Hg2Ge2PAs3 (#1) / mBEEF (remark: doubtful: it includes the strain energy of another functional's geometry) / energy difference ΔE with respect to the C2 arrangement having 50% dissimilar-atom pairs: 1.003 meV per atom